DFT results

The reaction Ru(EtCp)2 → C14H17Ru* + H* (by C-H scission; Ru(EtCp)2 = bis(ethylcyclopentadienyl)ruthenium) at a full inhibitor layer of butanethiol (bound by BuSH → C4H9S* + ½ H2; 5.7 per nm²), less one molecule per cell, on bare ruthenium(0001) (surface cell area 1.57 nm², p = 10 Pa) was studied in transition-state theory on r²SCAN+rVV10 (remark: not checked against measurements; an unconfirmed saddle; with estimated vibrations), where its Arrhenius parameter E_a for the rate constant from the adsorbed state at 250 °C equals 0.65 eV, its log10 A (s⁻¹), reaction from the adsorbed state, 250 °C equals 12.8, its lg(k/s⁻¹) for the reaction starting from the adsorbed state, 250 °C equals 6.6, its log10 of the back-reaction rate constant in s⁻¹ at 250 °C equals 9.1 and its log10 of the reactive sticking probability at 250 °C equals -6.2. The reaction MoO2Br2 → MoO2Br2* (between the inhibitors) at a full inhibitor layer of aniline (bound by aniline → C6H6N* + ½ H2; 4.5 per nm²) on clean (100) surface of TiN (surface cell area 1.78 nm², p = 10 Pa) was studied in transition-state theory on rev-vdW-DF2//r²SCAN+rVV10 (remark: not checked against measurements; from a constrained structure, not a true saddle; its electronic state is in doubt; the top may be a constrained point on the way into the layer; with estimated vibrations), where its Arrhenius parameter E_a for the rate constant from the adsorbed state at 400 °C equals 1.05 eV and its lg(k/s⁻¹) for the reaction starting from the adsorbed state, 400 °C equals 4.3. Within transition-state theory on r²SCAN+rVV10, the reaction O-H* + HfCp2Me2 → O-Hf(C5H5)2Me* + CH4 (HfCp2Me2 = bis(cyclopentadienyl)dimethylhafnium) at a full inhibitor layer of (dimethylamino)trimethylsilane (bound by SiMe3(NMe2) + H* → SiC3H9* + C2H7N; 2.8 per nm²), less one molecule per cell, on amorphous SiO2 film surface with an areal OH density of 4.1/nm² (surface cell area 1.45 nm², p = 10 Pa) (remark: not checked against measurements; one patch of a glass that a learned potential made; the slab has a lower form; with estimated vibrations) is found to have an Arrhenius parameter E_a for the rate constant from the adsorbed state at 250 °C of 0.96 eV, a log10 A (s⁻¹), reaction from the adsorbed state, 250 °C of 11.6, a lg(k/s⁻¹) for the reaction starting from the adsorbed state, 250 °C of 2.3, a log10 of the back-reaction rate constant in s⁻¹ at 250 °C of -8.1 and a log10 of the reactive sticking probability at 250 °C of -9.1. Within transition-state theory on ωB97M-V//r²SCAN+rVV10, the reaction N-H* + HfCl4 → N-HfCl3* + HCl at a full inhibitor layer of dichlorodimethylsilane (bound by SiMe2Cl2 + H* → SiC2H6Cl* + HCl; 2.6 per nm²) on amorphous Si3N4 surface with 4.3 NH2 nm⁻² and 4.3 NH nm⁻² (surface cell area 1.16 nm², p = 10 Pa) (remark: not checked against measurements; its edge-sharing tetrahedra may be unusually reactive; one patch of a glass that a learned potential made; the slab has a lower form; with estimated vibrations) is found to have an Arrhenius parameter E_a for the rate constant from the adsorbed state at 250 °C of 1.32 eV, a lg(k/s⁻¹) for the reaction starting from the adsorbed state, 250 °C of 0.4, a log10 of the back-reaction rate constant in s⁻¹ at 250 °C of 3.2 and a log10 of the reactive sticking probability at 250 °C of -11.4.